Computed values

formula  case  method  remark  result
amorphous Al2O3 with a surface fluorine density of 7.2 nm⁻²  surface F atom (bonded to Al; 0.3 Å above the adsorbate-free surface's top heavy atom) beside intact adsorbed NH3, surface coverage 0.90 nm⁻²  r²SCAN+rVV10  one small patch, and a learned potential made the glass; the surface is metastable, as it has a lower form; a bond of the surface opens  F–Al bond length 1.67 Å
bare RuAl(110)  F atom (bonded to Al and Ru of the surface) of reacted CF (split into C (on Al and Ru) and F (on Al and Ru)), coverage 1.00 per nm²  r²SCAN+rVV10  other products may be lower  fluorine–aluminum bond distance to the surface 1.76 Å; fluorine–ruthenium bond distance to the surface 2.43 Å; height z (z = 0 at the top heavy atom of the adsorbate-free surface) 1.5 Å
bare NiAl(110)  F atom (bonded to Al of the surface; one of 2 alike) of reacted ClF3 (split into Cl (on Al and Ni) and 3 × F (on Al)), coverage 1.08 per nm²  r²SCAN+rVV10  other products may be lower  fluorine–aluminum bond distance to the surface 1.68 Å; height z (z = 0 at the top heavy atom of the adsorbate-free surface) 1.9 Å